Task: estimate the Boltzmann equation in r2SCAN+U result for orthorhombic K2FeO4 [Pnma].
Answer: mean phonon Γ/ω (r2SCAN+U, 300 K) 22.7 %

Q: What does Boltzmann equation in r2SCAN+U give for cubic CaCu3O4 [Pm-3n]?
A: The mean phonon Γ/ω (r2SCAN+U, 300 K) is 1.1 %.

Task: estimate the Boltzmann equation in r2SCAN+U result for cubic V2SiO4 [Fd-3m].
Answer: mean phonon Γ/ω (r2SCAN+U, 300 K) 0.6 %

Q: What does Boltzmann equation in r2SCAN+U give for AgMn(PO4)2 [P21/c] (temperature: 300)?
A: The mean phonon Γ/ω (r2SCAN+U, 300 K) is 1.4 % and the proportion of κ_lat due to intermode phonon tunnelling at 300 K (Boltzmann transport, r²SCAN+U) is 6.70 %.

Task: estimate the Boltzmann equation in r2SCAN+U result for ZrV2O4 [Cmmm] (temperature: 300).
Answer: mean phonon Γ/ω (r2SCAN+U, 300 K) 1.5 % and proportion of κ_lat due to intermode phonon tunnelling at 300 K (Boltzmann transport, r²SCAN+U) 1.00 %

Q: What does Boltzmann equation in r2SCAN+U give for triclinic Na4Fe(P3O9)2·4H2O [P-1]?
A: The mean phonon Γ/ω (r2SCAN+U, 300 K) is 47.8 %.

Task: estimate the Boltzmann equation in r2SCAN+U result for tetragonal GeV2O6 [P42/mnm] (temperature: 300).
Answer: mean phonon Γ/ω (r2SCAN+U, 300 K) 2.3 % and proportion of κ_lat due to intermode phonon tunnelling at 300 K (Boltzmann transport, r²SCAN+U) 7.00 %